DFT results

Compound	Symmetry	expt.	Method	Remark	E_f [eV per atom]
PbSnHgSe3	Imm2, No. 44	-	GGA-PBEsol	-	-0.35
Cd3Zn3SSe5	Cm, No. 8	-	HSE	-	-0.80
C3F5AuClN	P21/m, No. 11	-	MS-B86bl	doubtful: it includes the strain energy of another functional's geometry	-0.78
Gd6CoTe2	P-62m, No. 189	-	GGA-PBEsol	-	-0.73
SrReF6	R-3	-	GGA-PBEsol	-	-2.75
C6H4F4Br2N2	P-1	-	r²SCAN+D3(BJ)	-	-0.53
CeIr3B	Pm-3m	-	SevenNet-l3i5 (machine-learned potential)	-	-0.59
CaFeOS	Cmc21, No. 36	-	r²SCAN	-	-1.92
YNi2Zn	Pmma	-	DFT-LDA	doubtful: it includes the strain energy of another functional's geometry	-0.41
Ta3Cr7FeAl	P3m1, No. 156	-	SOGGA	-	-0.13
TiNbSi2As2	P4mm, No. 99	-	RPA@r²SCAN	-	-0.62
HfW2S8	P-3m1	-	DFT-LDA	-	-0.60
Cs2ZnGeSe4	P4/nbm, No. 125	-	SevenNet-0 (machine-learned potential)	-	-0.83
LaNi4Co	Cmmm, No. 65	LaNi4Co (CaCu5 type, P6/mmm): formation enthalpy -147.3 kJ/mol (298 K)	SevenNet-l3i5 (machine-learned potential)	-	-0.25
Ba3Sc4O9	R-3, No. 148	-	r²SCAN	-	-3.56
In6AlP5Sb2	R3m, No. 160	-	GGA-PBEsol	-	-0.13